interstitial C near the interface of SiO2 on Si3N4, 1.3 Å into the amorphous SiO2 from interface 2, bonded to 1 N + 1 O + 1 Si at charge +2, bonded to 1 O + 2 Si at charge -2 by TASK (remark: one site in one model; the defect moves or rebonds away from this site; the same calculation in HSE06 missed its lab check) -> Fermi level above the amorphous Si$_{3}$N$_{4}$ VBM at which charge states 0 and -1 have equal formation energy 2.03 eV